Calculations on Ta3Te in P4/nmm with DFT (r2SCAN) yield a calculated density of 13.14 g/cc, a signed distance to the hull of all other phases (positive above) of 17 meV atom⁻¹, an energy of cohesion of 6.73 eV/atom and an electronic DOS g(E_F) of 0.64 per eV per atom.
With DFT (r2SCAN), we obtain for monoclinic BeAl₂SiN₄ in Pc a calculated density of 3.27 g/cc, a signed distance to the hull of all other phases (positive above) of 19 meV atom⁻¹ and an energy of cohesion of 5.85 eV/atom.
With DFT (r2SCAN), we obtain for triclinic Cs₄NaPbNS₃ in P1 a calculated density of 3.93 g/cc, a signed distance to the hull of all other phases (positive above) of 59 meV atom⁻¹ and an energy of cohesion of 3.01 eV/atom.
With r2SCAN+rVV10, we obtain for triclinic Bi₂O₂(SeO₃) in P1 (spin-restricted) a calculated density of 8.09 g/cc and an energy of cohesion of 3.97 eV/atom.